Q: What does PBE0-D3(BJ)//ωB97X-D3(BJ) give for the gas-phase dissociative ionization e⁻ + SiCl2(NH2) → SiCl(NH2)⁺ + Cl + 2 e⁻ (remark: not checked against measurements)?
A: The thermochemical reaction threshold ΔE(0 K) is 11.69 eV.

Q: What does B2GP-PLYP-D3(BJ)//ωB97X-D3(BJ) give for the PdBr⁻ + Br dissociation channel of electron attachment to an isolated PdBr2 molecule (remark: not checked against measurements)?
A: The thermochemical reaction threshold ΔE(0 K) is -0.29 eV.

Q: What does B2GP-PLYP-D3(BJ)//ωB97X-D3(BJ) give for the reaction OsO2F2(g) + e⁻ → OsOF2⁺(g) + O⁻(g) + e⁻ (remark: not checked against measurements)?
A: The thermochemical reaction threshold ΔE(0 K) is 13.42 eV.

Q: What does CCSD(T)//ωB97X-D3(BJ) give for the reaction NbO2F(g) + e⁻ → NbO2⁺(g) + F⁻(g) + e⁻ (remark: not checked against measurements; some of this molecule's thresholds have a large triples correction)?
A: The thermochemical reaction threshold ΔE(0 K) is 10.48 eV.

Q: What does CCSD(T)//ωB97X-D3(BJ) give for the gas-phase dissociative electron attachment e⁻ + GaCl(PH3) → Ga(PH3)⁻ + Cl (remark: not checked against measurements)?
A: The thermochemical reaction threshold ΔE(0 K) is 4.34 eV.

Task: estimate the B2GP-PLYP-D3(BJ)//ωB97X-D3(BJ) result for the SnI3⁻ + F dissociation channel of electron attachment to an isolated SnFI3 molecule (remark: not checked against measurements).
Answer: thermochemical reaction threshold ΔE(0 K) 0.50 eV

Q: What does CCSD(T)//ωB97X-D3(BJ) give for the gas-phase dissociative ionization e⁻ + nBuSH → CH2CH2SH + C2H5⁺ + 2 e⁻ (parent molecule: 1-butanethiol) (remark: not checked against measurements)?
A: The thermochemical reaction threshold ΔE(0 K) is 11.79 eV.

Task: estimate the B2GP-PLYP-D3(BJ)//ωB97X-D3(BJ) result for the gas-phase ion-pair formation e⁻ + Hf(NMe2)3(OiPr) → Hf(NMe2)3⁺ + OiPr⁻ + e⁻ (remark: not checked against measurements).
Answer: thermochemical reaction threshold ΔE(0 K) 8.88 eV

Q: What does CCSD(T)//ωB97X-D3(BJ) give for the gas-phase dissociative ionization e⁻ + GaMe(OMe) → Ga(OMe) + CH3⁺ + 2 e⁻ (remark: not checked against measurements)?
A: The thermochemical reaction threshold ΔE(0 K) is 10.67 eV.

Q: What does ωB97M-V//ωB97X-D3(BJ) give for the gas-phase dissociative ionization e⁻ + Te(OMe) → Te⁺ + OCH3 + 2 e⁻ (remark: not checked against measurements)?
A: The thermochemical reaction threshold ΔE(0 K) is 11.06 eV.

Task: estimate the ωB97M-V//ωB97X-D3(BJ) result for the gas-phase ion-pair formation e⁻ + CrOF2 → CrOF⁺ + F⁻ + e⁻ (remark: not checked against measurements).
Answer: thermochemical reaction threshold ΔE(0 K) 10.93 eV

Task: estimate the ωB97M-V//ωB97X-D3(BJ) result for the gas-phase dissociative ionization e⁻ + SiH3(OEt) → SiH2(OEt) + H⁺ + 2 e⁻ (remark: not checked against measurements).
Answer: thermochemical reaction threshold ΔE(0 K) 17.40 eV

Task: estimate the B2GP-PLYP-D3(BJ)//ωB97X-D3(BJ) result for the gas-phase dissociative ionization e⁻ + Y(EtCp) → Y⁺ + EtCp + 2 e⁻ (remark: not checked against measurements; a ground state's spin is unsure).
Answer: thermochemical reaction threshold ΔE(0 K) 10.31 eV

Task: estimate the ωB97M-V//ωB97X-D3(BJ) result for the gas-phase dissociative ionization e⁻ + BCl2(SMe) → BCl(SMe) + Cl⁺ + 2 e⁻ (remark: not checked against measurements).
Answer: thermochemical reaction threshold ΔE(0 K) 18.13 eV

Task: estimate the ωB97M-V//ωB97X-D3(BJ) result for the TiCl2(OH)⁻ + Cl dissociation channel of electron attachment to an isolated TiCl3(OH) molecule (remark: not checked against measurements; unsure, as CCSD(T) disagrees; a structure keeps a stray imaginary mode).
Answer: thermochemical reaction threshold ΔE(0 K) 2.26 eV

Q: What does r²SCAN-D4//ωB97X-D3(BJ) give for the reaction SnF3(NH2)(g) + e⁻ → SnF2(NH2)⁺(g) + F⁻(g) + e⁻ (remark: not checked against measurements; a structure keeps a stray imaginary mode)?
A: The thermochemical reaction threshold ΔE(0 K) is 10.17 eV.

Task: estimate the r²SCAN-D4//ωB97X-D3(BJ) result for the gas-phase dissociative ionization e⁻ + VO(OMe) → VO + OCH3⁺ (rearranged) + 2 e⁻ (remark: not checked against measurements).
Answer: thermochemical reaction threshold ΔE(0 K) 11.11 eV

Q: What does PBE0-D3(BJ)//ωB97X-D3(BJ) give for the gas-phase dissociative ionization e⁻ + Ti(OMe)4 → Ti(OMe)3⁺ + OCH3 + 2 e⁻ (remark: not checked against measurements)?
A: The thermochemical reaction threshold ΔE(0 K) is 10.44 eV.

Task: estimate the B2GP-PLYP-D3(BJ)//ωB97X-D3(BJ) result for the gas-phase dissociative electron attachment e⁻ + GeH2Br2 → GeH2Br⁻ + Br (remark: not checked against measurements).
Answer: thermochemical reaction threshold ΔE(0 K) 1.10 eV

Q: What does PBE0-D3(BJ)//ωB97X-D3(BJ) give for dissociative electron ionisation of an isolated GeCl3 molecule into GeCl2⁺, atomic chlorine and 2 outgoing electrons (remark: not checked against measurements)?
A: The thermochemical reaction threshold ΔE(0 K) is 12.06 eV.

Q: What does PBE0-D3(BJ)//ωB97X-D3(BJ) give for dissociative electron ionisation of an isolated AlCl(OH2) molecule giving neutral Al(OH2), Cl⁺ and 2 outgoing electrons (remark: not checked against measurements; a structure keeps a stray imaginary mode)?
A: The thermochemical reaction threshold ΔE(0 K) is 18.04 eV.

Q: What does ωB97M-V//ωB97X-D3(BJ) give for the gas-phase dissociative ionization e⁻ + phenol → Ph⁺ + OH + 2 e⁻?
A: The thermochemical reaction threshold ΔE(0 K) is 12.86 eV.

Q: What does r²SCAN-D4//ωB97X-D3(BJ) give for the gas-phase dissociative electron attachment e⁻ + Ti(SiH3)(OMe)3 → Ti(SiH3)(OMe)2⁻ + OCH3 (remark: not checked against measurements)?
A: The thermochemical reaction threshold ΔE(0 K) is 3.58 eV.

Task: estimate the PBE0-D3(BJ)//ωB97X-D3(BJ) result for the gas-phase dissociative electron attachment e⁻ + Si(NHtBu) → Si + NHtBu⁻ (remark: not checked against measurements).
Answer: thermochemical reaction threshold ΔE(0 K) 3.53 eV